Ta3Pd2Zn (space group P4mm)
functional: MGGAC
density of states within about 0.2 eV of the Fermi level: 0.691 states/eV per atom

Ir2CoNi (space group C2/m), +1.5% uniaxial strain along [100]
functional: DFT (r2SCAN)
net magnetic moment: 0.96 μB/atom

Zn₃Al₂S₅Se (space group #146), (0001) plane strained biaxially by -1.5%
functional: RS-DDH
theoretical smallest direct gap: 3.901 eV

Ti4Co7Ni (space group P2/m), at 5 GPa
functional: DFT (r2SCAN)
remark: without LO-TO splitting
highest zone-center phonon frequency: 406 cm-1

Nb₂PdSi₂ (space group #71), uniaxial strain ε = -0.75% along [100]
functional: DFT (PBEsol)
theoretical band gap: 0.00 eV

GaAl₆As₇ (space group #160)
functional: DFT (PBEsol)
elastic constant C13: 37.22 GPa
elastic constant C33: 141.0 GPa
elastic constant C44: 35.32 GPa
Poisson's ratio (Hill average): 0.265
Vickers hardness (empirical estimate): 6.050 GPa
longitudinal speed of sound in a polycrystal: 5.646 km/s

ZrMoSi₆ (space group #123), at the lattice parameters of ZrMoAl₆
functional: BEEF-vdW
density of states within about 0.2 eV of the Fermi level: 0.664 states/eV per atom
spin polarisation near the Fermi level: -6.82 %
largest spin moment on one atom: 0.486 μB

NaCaLuH₆ (space group #174), (0001) biaxial strain, ε_∥ = -1.5%, ε_⊥ = 0
functional: PBEsol+SOC
theoretical band gap: 2.94 eV

CaMgBiH (space group #129)
functional: SevenNet-l3i5 (machine-learned potential)
lowest optical phonon at the zone centre (negative if imaginary): 35.74 cm⁻¹

NbRuP (space group #216)
functional: PET-OMat-S+D3(BJ) (machine-learned potential)
shear modulus (Hill average): 73.29 GPa
Young's modulus (Hill average): 196.9 GPa
elastic constant C11: 281.1 GPa
elastic constant C12: 173.9 GPa
elastic constant C44: 90.34 GPa
Poisson's ratio (Hill average): 0.343

PdPtNi₂Ge₂ (space group #99)
functional: hybrid DFT (HSE06)
remark: doubtful: it includes the strain energy of another functional's geometry
formation energy: -0.54 eV/atom

Mg₂NiAg₃ (space group #166)
functional: PET-OMat-S (machine-learned potential)
volume: 18.0 Å³/atom

IrPt (space group Pm-3m)
functional: hybrid DFT (HSE06)
remark: without LO-TO splitting
highest zone-center phonon frequency: 144 cm-1

Zn2Al2Se5 (space group P-3m1)
functional: SCAN
mean electron effective mass: 0.31 m_e

YAu₅As (space group #123)
functional: HISS
theoretical band gap: 0.00 eV

TaCu₂Al (space group #225)
functional: optB88-vdW
formation energy: 0.00 eV/atom

CaMnCoP₂ (space group #119)
functional: hybrid DFT (HSE06)
lowest optical phonon at the zone centre (negative if imaginary): 195.4 cm⁻¹

LuHAt₂ (space group #194), pressure: 2 GPa
functional: HSE06+D3
theoretical band gap: 3.09 eV

VPd₆In (space group #123)
functional: DFT (r2SCAN)
density of states within about 0.2 eV of the Fermi level: 0.618 states/eV per atom
spin polarisation near the Fermi level: 37.88 %
largest spin moment on one atom: 1.514 μB

W₂RuPt (space group #123)
functional: MS2
mean Fermi velocity: 6.406 10⁵ m/s

Sn4SSe2Te (space group P2/m)
functional: PET-MAD-S 1.6 (machine-learned potential)
volume: 28.1 Å³/atom

BeCdGeS₃O (space group #1)
functional: DFT (PBEsol)
bulk modulus: 60 GPa

Na6S2Se (space group I4/mmm)
functional: PET-OMat-S (machine-learned potential)
shear modulus (Hill average): 14.57 GPa
Young's modulus (Hill average): 36.37 GPa
elastic constant C11: 43.04 GPa
elastic constant C12: 14.43 GPa
elastic constant C13: 13.83 GPa
elastic constant C33: 46.17 GPa

TiRu₂Si (space group #225)
functional: MS-B86bl
volume: 13.3 Å³/atom